| Compound | System | Method | Remark | Kinetic energy left in the outward centre-of-mass motion of NH3 once free of the surface, estimated for a recoil of 2.736 eV [eV] | Kinetic energy left in the outward centre-of-mass motion of NH3 once free of the surface, estimated for a recoil of 3.593 eV [eV] |
|---|---|---|---|---|---|
| GaN(0001) surface with NH2 on 75 % of the outermost Ga atoms and NH3 on the remaining 25 % | recoil ejection of NH3 from the surface, kick along the outward normal to the group NH3 as a whole, which has 1 N-Ga bond to the surface and whose N lies 0.55 Å below the highest atom, 1.05 nm² cell at 0 K | r2SCAN molecular dynamics | not checked against measurements | 0.34 | 1.10 |